DFT results

## Na3MnNp2N6 in C2/m
r²SCAN results
electron effective mass m_n* (density of states): 3.0 m_e
300 K effective density of conduction-band states N_C: 1.3e+20 per cm³
separation between the lowest conduction band and the next one of the same spin: 0.29 eV
hole effective mass: 10 m_e
density-of-states mass m_d* for holes: 7.4 m_e
effective DOS N_v (T = 300 K): 5.1e+20 per cm³